According to BLYP, a neutral P vacancy in Cs2Al2P2O9 [P-1] (45-atom cell, from the pure elements) (remark: doubtful: it includes the strain energy of another functional's geometry) has a formation energy E_f of 11.69 eV. According to DFT (r2SCAN), a neutral Mg-on-Pd antisite (12-fold site) in MgPd5Ga [P4/mmm] (28-atom cell) has a density of states within about 0.4 eV of the Fermi energy of 0.408 states/eV per atom. According to GW (G0W0@r2SCAN), the V_Ca× defect (site 1 of 2) in Ca2GeS4 [P21] (28 atoms/cell) has a calculated widest DOS gap near the Fermi level EF of 4.010 eV and a calculated ε(lowest unoccupied) − ε(highest occupied) of 4.010 eV. At the MS-B86bl level, the Ge_As defect (next to 4 Ga) in AlGa4P3As2 [Cm] (1 out of 6) shows a calculated widest DOS gap near the Fermi level EF of 1.363 eV and a calculated ε(lowest unoccupied) − ε(highest occupied) of 0.000 eV. At the LDA (VWN) level, the InRu3Sc2(100) surface [Cmmm] (8.8 Å thin film) (remark: doubtful: it includes the strain energy of another functional's geometry) shows a surface energy σ of 2.22 J m-2. At the AM05 level, the Pd_Si defect in β-cristobalite SiO2 [I-42d] (1 out of 16) (remark: doubtful: it includes the strain energy of another functional's geometry) shows a substitution energy of 11.09 eV. According to DFT (r2SCAN), ZnLiPdBa [R3m] has a density of states within about 0.4 eV of the Fermi energy of 0.545 states/eV per atom. At the PET-MAD-S 1.6 (machine-learned potential) level, Na substituting for Zr (site 3 of 3) in ScZr5Ru4 [P4/mmm] (1 in 20) shows a substitution energy of 2.66 eV.